First-principles data

1. fourth intermediate in the aqueous cleavage of the Si-N bond of Si(NHSiH3)F2-NHSiH3 (a cluster model of silicon nitride) by HF2⁻ with NH4⁺, 3 further explicit waters, etchant at 1 mol/L, its parts already together, associative path; at this point: adduct: B3LYP-D4/C-PCM r(Si–N_leaving) 2.012 Å
2. third transition state in the aqueous cleavage of the Si-N bond of Si(OH)F2-NHSiH3 (a cluster model of silicon nitride) by HF2⁻ with NH4⁺, 3 further explicit waters, etchant at 1 mol/L, its parts already together, associative path; at this point: Si-O forms: B3LYP-D4/C-PCM r(Si–N_leaving) 1.952 Å, imaginary-mode frequency ν_i (magnitude) 89 cm⁻¹, r(Si–O, forming) 2.572 Å, bond angle between the attacking and departing groups 89 deg
3. fifth transition state in the aqueous cleavage of the Si-N bond of Si(CH3)(NH2)2-NHSiH3 (a cluster model of SiCN) by HF2⁻ with NH4⁺, 3 further explicit waters, etchant at 1 mol/L, its parts already together, associative path; at this point: H transfer: B3LYP-D4/C-PCM r(Si–N_leaving) 2.048 Å, imaginary-mode frequency ν_i (magnitude) 997 cm⁻¹
4. first intermediate in the aqueous cleavage of the Si-N bond of Si(NHSiH3)(NH2)2-NHSiH3 (a cluster model of silicon nitride) by HF with HCl, 3 further explicit waters, etchant at 1 mol/L, its parts already together, associative path; at this point: adduct: B3LYP-D4/C-PCM r(Si–N_leaving) 1.721 Å, internuclear separation R(Si–F) of the new bond 1.724 Å, ∠(new bond, bond to LG) 90 deg
5. second intermediate in the aqueous cleavage of the Si-N bond of Si(NH2)(OH)2-NHSiH3 (a cluster model of silicon nitride) by F⁻ with NH4⁺, 3 further explicit waters, etchant at 1 mol/L, its parts already together, associative path; at this point: adduct: B3LYP-D4/C-PCM r(Si–N_leaving) 2.005 Å, internuclear separation R(Si–F) of the new bond 1.712 Å, ∠(new bond, bond to LG) 178 deg
6. fifth intermediate in the aqueous cleavage of the Si-N bond of SiF3-NHSi(OH)3 (a cluster model of silicon nitride) by water (helped by H3PO4), 3 further explicit waters, etchant at 1 mol/L, associative path; at this point: adduct: B3LYP-D4/C-PCM r(Si–N_leaving) 1.960 Å
7. the intermediate in the aqueous cleavage of the Si-N bond of SiF3-N(SiH3)2 (a cluster model of silicon nitride) by HF, no further explicit waters, etchant at 1 mol/L, associative path; at this point: adduct: B3LYP-D4/C-PCM r(Si–N_leaving) 1.979 Å
8. intermediate in the aqueous cleavage of the Si-N bond of Si(SiH3)3-NHSiH3 (a cluster model of silicon-rich nitride) by HF2⁻, 3 further explicit waters, etchant at 1 mol/L, associative path; at this point: adduct: B3LYP-D4/C-PCM r(Si–N_leaving) 2.242 Å, internuclear separation R(Si–F) of the new bond 1.765 Å, ∠(new bond, bond to LG) 179 deg
9. first transition state in the aqueous cleavage of the Si-N bond of Si(NHSiH3)2(OH)-NHSiH3 (a cluster model of silicon nitride) by HO2⁻ (keeping its O-O bond), 3 further explicit waters, etchant at 1 mol/L, associative path; at this point: Si-O forms: B3LYP-D4/C-PCM r(Si–N_leaving) 1.723 Å, imaginary-mode frequency ν_i (magnitude) 111 cm⁻¹, r(Si–O, forming) 2.363 Å, bond angle between the attacking and departing groups 82 deg